Calculated properties

SnPb$_4$Se$_2$Te$_3$ (space group R3m, No. 160); LDA; calculated direct band gap 0.433 eV
MnP-type RhGe, applied [010]–[001] shear of +1.5%; LDA; DOS within ~0.2 eV of E$_F$ 0.482 states/eV per atom
TlRh$_2$Nb$_2$Sb (space group I$\bar{4}$2d, No. 122); HSE06; crystal density 10.23 g/cm^3; ⟨d$_{NN}$⟩ 2.632 Å; lattice parameter a 6.153 Å; lattice constant c 12.30 Å; mean distance between the thallium site and the 10 closest atoms 2.930 Å
GaAl$_6$ScP$_8$ (space group P3m1, No. 156); GGA-PBEsol; hole effective mass m$_h$* harmonically averaged over directions 0.426 m_0
WPd6Ga (space group P4/mmm); MACE-MPA-0 (machine-learned potential); C44 96.12 GPa; VRH Poisson's ratio 0.310; longitudinal wave velocity of the polycrystalline aggregate 4.842 km/s; transverse acoustic velocity v$_T$ in polycrystalline form 2.542 km/s; Debye temperature from elastic constants 341.8 K
Cd$_7$HgS$_6$Se$_2$ (space group P3m1, No. 156); PBEsol+D3(BJ); formation enthalpy -0.62 eV per atom
Ni$_2$RuAlC (space group P4/mmm, No. 123); r²SCAN; formation enthalpy -0.21 eV per atom
NbFeBiSrO$_6$ (space group R3, No. 146), biaxial ε$_∥$ = -2.25%, (0001) plane; mBEEF; maximum spin magnetic moment on a single atom 3.637 μ_B; total energy per atom referenced to zero strain 11.33 meV/atom; average in-plane normal stress (+ tensile, − compressive) -5.636 GPa
Cr$_2$Te$_2$ClI (space group Pmm2, No. 25); optB88-vdW; DOS within ~0.2 eV of E$_F$ 0.264 states/eV per atom; spin polarization around the Fermi energy 72.85 %; maximum spin magnetic moment on a single atom 3.134 μ_B
Al$_2$Nb$_5$W (space group P$\bar{4}$m2, No. 115); r2SCAN+D3(BJ); calculated E$_{gap}$ 0.00 eV
FeMnCsCl$_6$ (space group P$\bar{3}$1c, No. 163); MACE-MPA-0 (machine-learned potential) (remark: not the ground state); volume 32.7 Å³ per atom
CrZn$_2$Se$_4$ (space group P$\bar{4}$2m, No. 111); LDA; DOS within ~0.2 eV of E$_F$ 0.390 states/eV per atom; spin polarization around the Fermi energy 100 %; maximum spin magnetic moment on a single atom 1.938 μ_B
BaB$_2$GeO$_6$ (space group R$\bar{3}$, No. 148); r²SCAN; C33 117.2 GPa; C44 36.35 GPa; VRH Poisson's ratio 0.310; longitudinal wave velocity of the polycrystalline aggregate 6.471 km/s; transverse acoustic velocity v$_T$ in polycrystalline form 3.395 km/s; Debye temperature from elastic constants 497.3 K
Li6UO6 (space group R-3m), +2% biaxial strain in the (0001) plane; GGA-PBEsol; lowest optical-branch frequency at the BZ center (negative for an imaginary mode) 56.04 cm^-1; average high-frequency dielectric constant 3.199; directionally averaged long-wavelength refractive index 1.788; birefringence Δn (n$_e$ − n$_o$) -0.079
Co$_3$Ta (space group P6$_3$/mmc, No. 194); SCAN (remark: doubtful: it includes the strain energy of another functional's geometry); formation enthalpy -0.12 eV per atom
Tl$_2$SbBi (space group P$\bar{4}$m2, No. 115); r²SCAN; lattice parameter a 4.801 Å; lattice constant c 6.826 Å; crystal density 7.804 g/cm^3; ⟨d$_{NN}$⟩ 2.932 Å
AlAuTi$_2$ (space group I4/mmm, No. 139); GGA-PBEsol; formation enthalpy -0.48 eV per atom
GaIrFe$_6$ (space group R$\bar{3}$m, No. 166); GGA-PBEsol; B$_0$ 205 GPa
GeHfO$_3$ (space group Pm$\bar{3}$m, No. 221); r²SCAN; calculated E$_{gap}$ 1.78 eV
Sn$_3$Sb$_4$ (space group P$\bar{4}$3m, No. 215), at 2 gigapascals; r²SCAN; lattice parameter a 6.144 Å; crystal density 6.036 g/cm^3; ⟨d$_{NN}$⟩ 2.833 Å; mean distance between the antimony site and the 3 closest atoms 2.833 Å
Ni$_7$Fe$_2$Mn$_5$ (space group P4/mmm, No. 123); MEAM (force field); volume 11.7 Å³ per atom
PbTi$_3$ (space group I4/mmm, No. 139); MS-PBEl (remark: doubtful: it includes the strain energy of another functional's geometry); formation enthalpy -0.13 eV per atom
ZnPtMnTi (space group I$\bar{4}$m2, No. 119); MACE-MPA-0 (machine-learned potential) (remark: doubtful); Debye temperature from elastic constants 269.8 K
Ir$_2$SrO$_6$ (space group P$\bar{3}$1m, No. 162), [0001] axis strained uniaxially by +0.75%; r²SCAN; strain averaged over the two transverse directions -0.132 %